## gas-phase addition WO2Cl2 + SiCl(CH3)3 → WO(Si(CH3)3(O))Cl3
PBE0-D3(BJ)//ωB97X-D3(BJ) results
remark: not checked against measurements
reaction enthalpy at 298 K: -71.6 kJ/mol

## IrO2(110)-supported Cu_6 cluster (bare support), most stable configuration found, no reaction with the surface
r2SCAN+rVV10 results
remark: this method missed its lab check; the thin slab distorts
energy per atom relative to the bulk metal: 0.29 eV
binding energy per atom against free atoms (positive if bound): 3.85 eV
energy to split into adsorbed clusters of 4 and 2 atoms: -0.04 eV
energy to split into adsorbed clusters of 3 and 3 atoms: 0.72 eV

## F_O in low-density a-InGaZnO4 (5.24 g/cm³)
HISS results
remark: a learned potential made the glass; not checked against measurements; a lower hop is often missed; one hop doesn't show how mobile it is
standard deviation over sites of the lowest single-hop barrier (charge +1, F moves to another place): 0.76 eV

## decomposition of surface-bound CH3CH2I to surface-bound CH2CH2I and H on Ru(0001) with 9.8 coadsorbed O atoms per nm², supercell area of 1.02 nm²
harmonic transition-state theory on RPBE//rev-vdW-DF2 results
remark: the barrier may be too high, as the path starts above the reactants' lowest state; any barrier to entering the layer is left out
log10 of the reaction probability per collision from the gas (300 °C, if the layer doesn't block it): -17.7

## ferroelectric orthorhombic (Pca2_1) Hf0.5Zr0.5O2(111) sandwiched between short-circuited Pt(111) electrodes, 6 cation planes thick, ordered alloy, fcc Pt strained to fit the film, abrupt single-domain model, polarization counted from cubic fluorite, with Nb in place of all the outermost cations and 1/2 O added for each outermost cation at its top interface, polarized away from the top interface
r2SCAN+rVV10 results
remark: not checked against measurements
mean out-of-plane polar cation-anion offset in the bulk: 0.17 Å

## cubic ZnSe, vacancy–N defect pair (V_Se–N_Se), charge state +1
r2SCAN results
Bader charge of Zn (one atom 1.6 Å from the defect's centre): 0.89 e
Bader charge of Zn (mean over 2 atoms 2.8 Å from the defect's centre): 0.93 e
Bader charge of Se (one atom 3.3 Å from the defect's centre): -0.82 e
Bader charge of Zn (mean over 2 atoms 3.7 Å from the defect's centre): 0.77 e
Bader charge of Zn (one atom 3.9 Å from the defect's centre): 0.90 e
Bader charge of Se (mean over 2 atoms 4.4 Å from the defect's centre): -0.81 e

## Si(100)-2×1 with the dangling bond of every dimer atom saturated by one H, etch step (*Si)2(*SiH)SiH + I(g) → (*Si)2(*SiH)Si• + HI(g) (I• taking H), cell area 1.18 nm²
RPBE//r2SCAN+rVV10 results
remark: r2SCAN+rVV10 missed its lab check on barriers; a lower path may exist; semilocal DFT tends to lower or remove radicals' barriers; the gas has taken charge in one state, which semilocal DFT tends to put too low; the products lie above the transition state; the saddle covers only part of the step
activation barrier (from the adsorbed state): 0.07 eV
overall barrier (largest rise from any state to a later one, desorption included): 0.11 eV

## monoclinic HfO2 [P2_1/c, No. 14], vacancy–Si defect pair (V_O–Si_Hf), at the O site with 3 Hf neighbors (average distance 2.08 Å), spin moment 0 μB in the 0 charge state and 1 μB in the -1 charge state
r2SCAN results
remark: such energies were too low in their lab check
vertical photoionization energy (electron release from charge -1): 1.99 eV

## amorphous gallium-zinc oxide (2:1 Ga:Zn), O atom (bonded to 3 Ga; 2.42 Å from the defect) at an O vacancy (charge 0; the missing O was bonded to 3 Ga; nearest metals Ga at 1.4 Å, Ga at 1.9 Å, Ga at 2.7 Å, Zn at 3.2 Å and Ga at 3.5 Å)
LAK on r2SCAN geometries results
remark: such values missed their lab check; a learned potential made the glass
quadrupole coupling C_Q of ¹⁷O: 4.65 MHz

## HfO2-on-silicon system with (001) substrate orientation, Si atom (bonded to 2 O at 1.61 to 1.76 Å and 2 Si at 2.33 to 2.35 Å; 2.4 Å from the defect's centre; 0.5 Å into the Si from the interface) at an O vacancy with added H (charge +3; 0.5 Å into the amorphous HfO2 from the interface) in a stack
HSE06 results
remark: one small model of the interface; includes a wider rearrangement of the stack; atoms move off their sites; the passivant doesn't stay bonded at the defect
intrinsic-atomic-orbital (IAO) charge of Si (ground state): 0.99 e

## ZrSiO4 [I41/amd], La on Zr's site next to Y on Zr's site, charge 0, spin 1, about C1 symmetry, nucleus: Si with 4 O at 1.60 to 1.62 Å, 6.5 Å from the atom with the most spin
PBEsol on HSE06 geometries results
remark: the defect's images may have set the spin's place; the isotropic part lacks core polarization
isotropic ²⁹Si hyperfine coupling a: 10.1 MHz
axial ²⁹Si hyperfine coupling b (A∥ = a + 2b): -0.03 MHz

## excess oxygen atom in a-Pd80Si20, in one cell, at the highest saddle of the easiest endless path, with nearby atoms Si 1.73, Si 1.96, Pd 2.24, Pd 2.26, Pd 2.32 Å away, without zero-point energy
RPBE on rescaled r2SCAN geometries results
remark: not checked against measurements; for H in metallic glasses such barriers are mostly above the measured ones; a learned potential made the glass
activation energy of permeation (per atom, from triplet O2 gas): 0.70 eV
activation energy of diffusion: 1.20 eV

## cubic ordered In0.25Al0.75As [P-43m, No. 215], K-for-Al substitution (K_Al), chemically ordered alloy
r2SCAN with HSE06 band edges + a polaron self-interaction correction results
zero phonon line (electron capture at charge -1): 0.92 eV
relaxation energy (electron capture at charge -1): 0.20 eV
mean phonon energy (electron capture at charge -1): 34 meV
lower bound on the Huang Rhys factor (electron capture at charge -1): 5.9
classical barrier to nonradiative capture (electron capture at charge -1): 0.63 eV
emission width at 300 K (electron capture at charge -1): 0.26 eV

## bare AlN(10-10), band of the umbrella of CH3 bonded to N (mixed with the antisymmetric deformation of CH3 bonded to N; 7 modes per cell) at the reacting site after the step Hf(NMe2)4 → Hf(NMe2)3* + NMe2*, 0.9 nm² surface cell
PBEsol results
remark: not checked against measurements; the product may have lower forms
infrared intensity (per cell, field normal to the surface): 3.3 km/mol

## Rh(cyclo[CCH2CH2CHCHCH2CH2CH])* → Rh* + cyclo[CCH2CH2CHCHCH2CH2CH]* on the Rh(211) surface bearing 15.0 O per nm², supercell area of 1.07 nm²
optB88-vdW//rev-vdW-DF2 results
remark: the same calculation in rev-vdW-DF2 missed its lab check on clean surfaces' barriers; the surface itself rearranges; the layer rearranges into a higher form than its reference, and a lower one may exist; the search may have missed a lower arrangement of the layer; a lower path may have been missed; only an estimate, as no saddle converged
reverse activation barrier from the separately adsorbed products: 0.91 eV

## cubic CaF2 [Fm-3m, No. 225], interstitial Pd (Pd_i)
HSE06 results
remark: a lower state may be missing; this method missed its lab check on levels
emission width at 300 K (hole capture at charge 0): 0.81 eV